First-principles data

compound	case	method	remark	result
isolated Na atom on defective free-standing ML 1T-HfS2 (one V_S, upper S sublayer)	at its adsorption site for approach from above, sheet supercell of 47 atoms	HSE06+rVV10 on r²SCAN+rVV10 geometries	the spin state depends on the k-mesh	HOMO energy referenced to vacuum at the atom-bearing face -4.57 eV; E_LUMO − E_vac (atom side) -4.30 eV
amorphous SiO2 with 4.1 Si-CH3 per nm²	C atom (in C5H2F6O2; bonded to H and 2 C) of reacted hexafluoroacetylacetone (enol) (turned into C6H5F6O2 (with CH3 from the slab, on Si)), coverage 0.69 per nm²	PBEsol ΔSCF on r²SCAN+rVV10 geometries	its lab check passed, but had no case like this; one small patch, and a learned potential made the glass; other products may be lower	C 1s core ionization energy (relative to the vacuum level of the surface with no adsorbate, calibrated using one experimental peak) 289.88 eV
4H-CSi	Ni_Si, charge-state-specific ground-state geometry	DD-r²SCAN	not checked against measurements	minimum principal component of the elastic dipole tensor for q = 0 (positive = expansive) -2.4 eV; second-largest principal component of the elastic dipole tensor for charge state 0 (positive if the defect expands the lattice) 5.0 eV; highest principal component of the elastic dipole tensor, P_max (charge state 0, positive for expansion of the host) 5.7 eV
rutile TiO2 with 1 Ti replaced by Ge in a supercell of 8 formula units	(101) film coherently strained to MoO2, space group P1, axes of the ideal rutile cell	r²SCAN+rVV10	not checked against measurements; the cell is polar, so this may be a frozen ferroelectric's response; undoped rutile TiO2 comes out much too soft; includes local shifts around the defects	ionic contribution to the polarization based on formal charges 2.9 μC/cm²
the reaction AlH(CH3)2* → AlH(CH3)* + CH3* on Al/Sc-terminated Al3Sc(111) precovered with 16.4 Al per nm²	1.16 nm² cell	harmonic transition-state theory on rev-vdW-DF2	this method missed its lab check on clean surfaces' barriers; the surface itself rearranges; counts from the reactant's rearranged layer	log10 of the reaction probability per gas-surface collision at 300 °C 0.0
hydroxylated α-Al2O3(0001), with 15.3 bridging OH per nm²	band of the antisymmetric N-C stretch of CH3 bonded to N (mixed with the bend of OH bonded to two Al; rock of CH3 bonded to N; one mode per cell) at the reacting site after the step O-H* + SiMe2(NMe2)2 → O-SiMe2(NMe2)* + HNMe2, 1.4 nm² cell	rev-vdW-DF2	not checked against measurements; the product may have lower forms	infrared band strength per cell for out-of-plane polarisation 0.2 km/mol
amorphous InGaZnO_x (In/Ga/Zn molar ratio 1/3/2)	In atom (neighbours O at 2.09, 2.14, 2.16, 2.17 and 2.26 Å; nearest metal Zn at 3.03 Å; 5.8 Å from the defect) at an O vacancy holding one H (charge 0; as H on metal; the missing O was bonded to 2 Ga and 1 Zn; nearest metals Ga at 1.7 Å, Zn at 2.0 Å, Ga at 2.8 Å, Ga at 3.3 Å and Ga at 3.3 Å)	HSE06 on r²SCAN geometries	a learned potential made the glass; it may ionize in a larger cell; this form is never the stable one in HSE06	s contribution to the local spin moment in the PAW sphere 0.002 electrons; p component of the local spin magnetization in the PAW sphere -0.001 electrons; spin-up minus spin-down d occupation in the atom's PAW sphere 0.000 electrons
wurtzite-structure Al0.83Sc0.17N with 8.33% of its cation sites occupied by Ga	cell and ions relaxed to zero stress, single Al36Sc8Ga4N48 SQS cell	r²SCAN+rVV10	-	mean Born effective charge of nitrogen at right angles to the c axis -2.65 e; average Born effective charge of N, ∥ c -2.81 e